DFT results

Q: What does optB88-vdW give for BaPbS₂O₆ [P2₁/m, #11] (remark: doubtful: it includes the strain energy of another functional's geometry)?
A: The energy of mixing from PbSO3 and BaSO3 in the Pnma structure is 4.960 meV/atom.